First-principles data

| crystal | symmetry | system | theory | remark | result |
|---|---|---|---|---|---|
| hexagonal W2GaC | P63/mmc, no. 194 | - | HSE12 | - | lowest optical phonon at the zone centre (negative if imaginary) 61.62 cm⁻¹ |
| tetragonal InAl2PAs2 | I-4m2, no. 119 | - | PET-OMat-S (machine-learned potential) | - | lowest optical phonon at the zone centre (negative if imaginary) 64.47 cm⁻¹; mean lattice thermal conductivity at 300 K 17.46 W/(m K); lattice thermal conductivity across the c axis at 300 K 20.41 W/(m K); mean lattice thermal conductivity at 300 K with a single isotope of each element 17.49 W/(m K) |
| monoclinic CuAl2Se3Br | Cm, no. 8 | with the lattice vectors of CuAl2Se3I | GGA-PBEsol | - | lowest optical phonon at the zone centre (negative if imaginary) 45.89 cm⁻¹ |
| orthorhombic RuPt5 | Cmmm, no. 65 | - | r²SCAN | - | lowest optical phonon at the zone centre (negative if imaginary) 96.35 cm⁻¹ |
| trigonal MgLaNi2P2 | P-3m1, no. 164 | ε_biax = -1% in the (11-20) plane | GGA-PBEsol | - | lowest optical phonon at the zone centre (negative if imaginary) 122.8 cm⁻¹ |
| monoclinic I2Br | C2, no. 5 | under uniaxial strain of +3% in the [010] direction | r2SCAN+D3(BJ) | - | lowest optical phonon at the zone centre (negative if imaginary) 28.44 cm⁻¹ |
| CoPdNi4 | Cmmm | - | r²SCAN | - | lowest optical phonon at the zone centre (negative if imaginary) 146.7 cm⁻¹ |
| orthorhombic lithium selenide | Fdd2, no. 43 | - | HSE | - | lowest optical phonon at the zone centre (negative if imaginary) 48.29 cm⁻¹ |
| orthorhombic CsAu2F3 | Immm, no. 71 | with the lattice vectors of CsAg2F3 | PET-MAD-S 1.6 (machine-learned potential) | - | lowest optical phonon at the zone centre (negative if imaginary) -74.27 cm⁻¹ |
| cubic ZrCo4Sn | F-43m, no. 216 | - | MACE-MPA-0 (machine-learned potential) | - | lowest optical phonon at the zone centre (negative if imaginary) 94.71 cm⁻¹ |
| orthorhombic cobalt monoboride | Pnma, no. 62 | ε_biax = +1.6% in the (001) plane | HISS | - | lowest optical phonon at the zone centre (negative if imaginary) 177.8 cm⁻¹ |
| trigonal Pd2Tl3 | P-3m1, no. 164 | - | PET-OMat-S (machine-learned potential) | - | lowest optical phonon at the zone centre (negative if imaginary) 48.67 cm⁻¹ |
| tetragonal Sr2AuAg | P4/mmm, no. 123 | - | HSE | - | lowest optical phonon at the zone centre (negative if imaginary) 52.93 cm⁻¹ |
| trigonal ZrPt2S5Se | P3m1, no. 156 | - | HSE06+D3(BJ) | - | lowest optical phonon at the zone centre (negative if imaginary) 36.94 cm⁻¹ |
| tetragonal barium indate | P4/mmm, no. 123 | - | GGA-PBEsol | - | lowest optical phonon at the zone centre (negative if imaginary) 55.60 cm⁻¹ |
| monoclinic PtAu2 | C2/m, no. 12 | under uniaxial strain of -2.4% in the [100] direction | EAM (force field) | - | lowest optical phonon at the zone centre (negative if imaginary) 65.72 cm⁻¹ |
| monoclinic C2BiO3 | C2/m, no. 12 | ε_biax = -1.6% in the (100) plane | HSE06+D3 | - | lowest optical phonon at the zone centre (negative if imaginary) 59.74 cm⁻¹ |
| tetragonal LuTi2Mn3 | P4/mmm, no. 123 | - | GGA-PBEsol | - | lowest optical phonon at the zone centre (negative if imaginary) 75.26 cm⁻¹ |
| ZrSnO4 | I41md | - | HSE | - | lowest optical phonon at the zone centre (negative if imaginary) 83.00 cm⁻¹ |
| Na2CaHfTe4 | P2/m | -1.6% biaxial strain in the (001) plane | HSE | - | lowest optical phonon at the zone centre (negative if imaginary) 49.19 cm⁻¹ |
| SrPtSb2 | Cmmm | - | HSE | - | lowest optical phonon at the zone centre (negative if imaginary) 32.26 cm⁻¹ |
| tetragonal Ba3Lu2O7 | I4/mmm, no. 139 | 3 GPa | PET-MAD-S 1.6 (machine-learned potential) | - | lowest optical phonon at the zone centre (negative if imaginary) 58.96 cm⁻¹ |
| tetragonal Co2FeZn | P4/mmm, no. 123 | - | r²SCAN | - | lowest optical phonon at the zone centre (negative if imaginary) 117.2 cm⁻¹ |
| ZrNi5 | Cmmm | +1.6% uniaxial strain along [010] | GGA-PBEsol | - | lowest optical phonon at the zone centre (negative if imaginary) 139.2 cm⁻¹ |
| Re2FeSn3 | Cmmm | - | SevenNet-0 (machine-learned potential) | - | lowest optical phonon at the zone centre (negative if imaginary) -49.45 cm⁻¹ |
| monoclinic bismuth bromide | C2/m, no. 12 | (001) biaxial strain, ε∥ = +1%, ε⊥ = 0 | r2SCAN+rVV10 | - | lowest optical phonon at the zone centre (negative if imaginary) 33.19 cm⁻¹ |
| trigonal Sn3SeS5 | P3m1, no. 156 | ε_biax = -0.75% in the (0001) plane | r2SCAN+D3(BJ) | - | lowest optical phonon at the zone centre (negative if imaginary) 21.01 cm⁻¹ |
| trigonal SnHgS2 | P3m1, no. 156 | under uniaxial strain of +0.5% in the [11-20] direction | r²SCAN | doubtful: it relaxed to a cell whose proportions differ from the given one's by over 8% | lowest optical phonon at the zone centre (negative if imaginary) 14.25 cm⁻¹ |
| triclinic Lu3CuO6 | P-1, no. 2 | [100] axis strained by +3%, remaining dimensions unchanged | HSE | - | lowest optical phonon at the zone centre (negative if imaginary) 82.39 cm⁻¹ |
| hexagonal IrGa | P63/mmc, no. 194 | - | GGA-PBEsol | - | lowest optical phonon at the zone centre (negative if imaginary) 112.8 cm⁻¹ |
| WRu3Al2 | P4/mmm | -1% biaxial strain in the (100) plane | PET-OMat-S (machine-learned potential) | - | lowest optical phonon at the zone centre (negative if imaginary) 103.5 cm⁻¹ |
| rhombohedral Rh4Bi4Se3S | R3, no. 146 | [11-20] axis strained by +1.6%, remaining dimensions unchanged | GGA-PBEsol | - | lowest optical phonon at the zone centre (negative if imaginary) 74.26 cm⁻¹ |